First-principles data

dissociation of BaCl₂ into BaCl and Cl in the gas phase
functional: CCSD(T)//ωB97X-D3(BJ)
remark: not checked against measurements
ΔE_diss(0 K): 4.94 eV

gas-phase dissociation nPrOH → CH3CH2CH2O + H, parent molecule: 1-propanol
functional: r2SCAN-D4//ωB97X-D3(BJ)
remark: not checked against measurements
ΔE_diss(0 K): 4.13 eV

bond scission in a free Al(SiH₃) molecule yielding Al and SiH₃
functional: r2SCAN-D4//ωB97X-D3(BJ)
remark: not checked against measurements
ΔE_diss(0 K): 2.21 eV

gas-phase dissociation Mo(NtBu)2H → Mo(NtBu)2 + H
functional: B2GP-PLYP-D3(BJ)//ωB97X-D3(BJ)
remark: not checked against measurements; a ground state's spin is unsure
ΔE_diss(0 K): 3.19 eV

the gas-phase dissociation HC3N → CHCC + N, parent molecule: cyanoacetylene
functional: CCSD(T)//ωB97X-D3(BJ)
remark: not checked against measurements
ΔE_diss(0 K): 8.32 eV

dissociation of HfCl₃(OH) into HfCl₂(OH) and Cl in the gas phase
functional: CCSD(T)//ωB97X-D3(BJ)
remark: not checked against measurements
ΔE_diss(0 K): 5.25 eV

cleavage of the TaF₅–H₂O bond in gas-phase TaF₅(OH₂)
functional: r2SCAN-D4//ωB97X-D3(BJ)
remark: not checked against measurements
ΔE_diss(0 K): 0.89 eV

dissociation of FCO into CF and O in the gas phase
functional: r2SCAN-D4//ωB97X-D3(BJ)
remark: not checked against measurements
ΔE_diss(0 K): 7.12 eV

the gas-phase dissociation Zn(NCO)2 → Zn(NCO) + NCO
functional: CCSD(T)//ωB97X-D3(BJ)
remark: not checked against measurements
ΔE_diss(0 K): 4.59 eV

gas-phase dissociation SiH2(NCMe) → SiH(NCMe) + H, NCMe: acetonitrile
functional: PBE0-D3(BJ)//ωB97X-D3(BJ)
remark: not checked against measurements
ΔE_diss(0 K): 2.94 eV

gas-phase dissociation Ni(OH)(Me-amd) → Ni(Me-amd) + OH, Me-amd: N,N'-dimethylacetamidinato
functional: PBE0-D3(BJ)//ωB97X-D3(BJ)
remark: not checked against measurements
ΔE_diss(0 K): 3.88 eV

the gas-phase dissociation WOCl4(SMe2) → WOCl3(SMe2) + Cl
functional: PBE0-D3(BJ)//ωB97X-D3(BJ)
remark: not checked against measurements
ΔE_diss(0 K): 2.39 eV

cleavage of the ReO–OH bond in gas-phase ReO(OH)
functional: ωB97M-V//ωB97X-D3(BJ)
remark: not checked against measurements; a ground state's spin is unsure; lacks the spin-orbit correction
ΔE_diss(0 K): 5.06 eV

the gas-phase dissociation Ru(EtCp)Me → Ru(EtCp) + CH3
functional: B2GP-PLYP-D3(BJ)//ωB97X-D3(BJ)
remark: not checked against measurements
ΔE_diss(0 K): 3.02 eV

the gas-phase dissociation MoCp(CO)2(NO) → MoCp(CO)(NO) + CO
functional: PBE0-D3(BJ)//ωB97X-D3(BJ)
remark: not checked against measurements
ΔE_diss(0 K): 2.34 eV

dissociation of MoHF₄ into MoHF₃ and F in the gas phase
functional: CCSD(T)//ωB97X-D3(BJ)
remark: not checked against measurements
ΔE_diss(0 K): 3.84 eV

the gas-phase dissociation CH2=CMeCOOMe → CH3OC(O)CCH2 + CH3, parent molecule: methyl methacrylate
functional: CCSD(T)//ωB97X-D3(BJ)
remark: not checked against measurements
ΔE_diss(0 K): 4.39 eV

dissociation of B(CF₃)Cl₂ into B(CF₃)Cl and Cl in the gas phase
functional: PBE0-D3(BJ)//ωB97X-D3(BJ)
remark: not checked against measurements
ΔE_diss(0 K): 5.17 eV

gas-phase dissociation GaH(OEt) → Ga(OEt) + H
functional: r2SCAN-D4//ωB97X-D3(BJ)
remark: not checked against measurements
ΔE_diss(0 K): 1.20 eV

the gas-phase dissociation FeH2(CO)2 → FeH(CO)2 + H
functional: CCSD(T)//ωB97X-D3(BJ)
remark: not checked against measurements; some of this molecule's thresholds have a large triples correction; a ground state's spin is unsure
ΔE_diss(0 K): 2.64 eV

cleavage of the Mn(CO)₂–CO bond in gas-phase Mn(CO)₃
functional: B2GP-PLYP-D3(BJ)//ωB97X-D3(BJ)
remark: not checked against measurements; spin-contaminated
ΔE_diss(0 K): 0.71 eV

the gas-phase dissociation CFBr2I → CFBr2 + I
functional: PBE0-D3(BJ)//ωB97X-D3(BJ)
remark: not checked against measurements
ΔE_diss(0 K): 1.78 eV

the gas-phase dissociation SnH(NMe2)2 → Sn(NMe2)2 + H
functional: PBE0-D3(BJ)//ωB97X-D3(BJ)
remark: not checked against measurements
ΔE_diss(0 K): 1.19 eV

gas-phase dissociation CMe → C + CH3
functional: PBE0-D3(BJ)//ωB97X-D3(BJ)
remark: not checked against measurements
ΔE_diss(0 K): 3.84 eV